Computed values

Formula	Symmetry	Theory	Result
LaRh$_{4}$In$_{4}$	No. 129	r²SCAN	V/N 20 Å3/atom
Ba2GdTaSe6	P21/c	GGA-PBE	formation energy -1.5 eV/atom
elpasolite Cs2NaBiF6	-	PBE0	magnetic moment 0.0 μB per atom
LiTaOsSn	No. 216	r²SCAN	bulk modulus B 188 GPa